Computed values

According to PBEsol+DMFT, Hf6NiGa2 (P-62m) (-0.5% uniaxial strain along [0001]) has a largest lasting moment of a d shell in the paramagnet of 0.039 μB, a largest instantaneous moment of a d shell of 1.067 μB and a mass enhancement of the quasiparticles of 1.012.

At the PBEsol+DMFT level, CoRuSc4 (P4/mmm) (+1.5% biaxial (001) strain at constant perpendicular cell length) shows a largest lasting moment of a d shell in the paramagnet of 0.465 μB, a largest instantaneous moment of a d shell of 1.462 μB and a mass enhancement of the quasiparticles of 1.380.